Calculated properties

Crystal & Symmetry & Functional & ρ_calc [g/cc] & Formation energy ΔE_cp relative to the most competing phases [meV atom⁻¹] & Cohesive energy E_c [eV/atom] \\
\hline
Mg3 N3 Sc1 & P63/mmc, hexagonal & DFT (r2SCAN) & 3.14 & 94 & 4.55 \\